Simulation summary

compound	space group	theory	result
Ba2TaNbO6	#225	r2SCAN	Ta–O nearest-neighbor distance 2.03 Å; Nb–O nearest-neighbor distance 2.07 Å; Ba–O nearest-neighbor distance 2.90 Å
FrSbCl4	#12	r2SCAN+rVV10	Sb–Cl nearest-neighbor distance 2.42 Å; Fr–Cl nearest-neighbor distance 3.50 Å
HgZnTe2	#31	r2SCAN+rVV10	Zn–Te nearest-neighbor distance 2.62 Å; Hg–Te nearest-neighbor distance 2.81 Å
Ni2PdTe4	#227	r2SCAN	Ni–Te nearest-neighbor distance 2.59 Å; Pd–Te nearest-neighbor distance 2.60 Å
Sc6GaAl3	P21/m	r2SCAN	Sc–Ga nearest-neighbor distance 2.77 Å; Sc–Al nearest-neighbor distance 2.84 Å; d_NN(Sc–Sc) 3.01 Å
LaZnGa2	#63	r2SCAN	d_NN(Ga–Ga) 2.54 Å; Zn–Ga nearest-neighbor distance 2.73 Å; La–Ga nearest-neighbor distance 3.11 Å
Sr2Mg3AlSn4	#115	r2SCAN	Mg–Sn nearest-neighbor distance 2.77 Å; Al–Sn nearest-neighbor distance 2.88 Å; Sr–Mg nearest-neighbor distance 3.67 Å
Hg2Cr2TaS6	#12	r2SCAN+rVV10	Cr–S nearest-neighbor distance 2.38 Å; Ta–S nearest-neighbor distance 2.43 Å; d_NN(Hg–Hg) 3.11 Å
CaPdAs	#62	r2SCAN	Pd–As nearest-neighbor distance 2.56 Å; Ca–As nearest-neighbor distance 3.03 Å
NaMnHfS4	#8	r2SCAN	Mn–S nearest-neighbor distance 2.42 Å; Hf–S nearest-neighbor distance 2.48 Å; Na–S nearest-neighbor distance 2.83 Å
Cs5PdAuO2	#123	r2SCAN+rVV10	Pd–O nearest-neighbor distance 2.04 Å; Cs–O nearest-neighbor distance 2.77 Å; Cs–Au nearest-neighbor distance 3.98 Å
Sc12Ni6Pd	#204	r2SCAN	d_NN(Ni–Ni) 2.36 Å; Sc–Ni nearest-neighbor distance 2.45 Å; Sc–Pd nearest-neighbor distance 3.11 Å
Ba2FeSe3	#62	r2SCAN+rVV10	Fe–Se nearest-neighbor distance 2.45 Å; Ba–Se nearest-neighbor distance 3.21 Å
LaY(PO4)2	P-3m1	r2SCAN	P–O nearest-neighbor distance 1.52 Å; Y–O nearest-neighbor distance 2.23 Å; La–O nearest-neighbor distance 2.58 Å
La3CSb	#63	r2SCAN+rVV10	La–C nearest-neighbor distance 2.69 Å; La–Sb nearest-neighbor distance 3.33 Å
CuZnMo2O8	P1	r2SCAN+U	Mo–O nearest-neighbor distance 1.72 Å; Cu–O nearest-neighbor distance 1.90 Å; Zn–O nearest-neighbor distance 1.96 Å
Ca2NiPt3As4	#115	r2SCAN	Pt–As nearest-neighbor distance 2.45 Å; Ni–As nearest-neighbor distance 2.50 Å; Ca–Ni nearest-neighbor distance 3.26 Å
C14 ScOs2	-	r2SCAN	d_NN(Os–Os) 2.49 Å; Sc–Os nearest-neighbor distance 3.02 Å
Ca2Au3Zn6	#189	r2SCAN	d_NN(Zn–Zn) 2.52 Å; Au–Zn nearest-neighbor distance 2.56 Å; Ca–Au nearest-neighbor distance 3.13 Å
Y3Ni4Ge4	#71	r2SCAN	Ni–Ge nearest-neighbor distance 2.47 Å; Y–Ge nearest-neighbor distance 2.89 Å
Sc2Ni4Zn3	Cmce	r2SCAN	Ni–Zn nearest-neighbor distance 2.36 Å; Sc–Ni nearest-neighbor distance 2.66 Å
SrPt2InSn	P21/m	r2SCAN	Pt–In nearest-neighbor distance 2.68 Å; Pt–Sn nearest-neighbor distance 2.68 Å; Sr–Pt nearest-neighbor distance 3.08 Å
Sc5Rh4Cu	#123	r2SCAN	Sc–Rh nearest-neighbor distance 2.78 Å; Sc–Cu nearest-neighbor distance 2.81 Å
CuZn13	#12	r2SCAN	d_NN(Zn–Zn) 2.49 Å; Cu–Zn nearest-neighbor distance 2.55 Å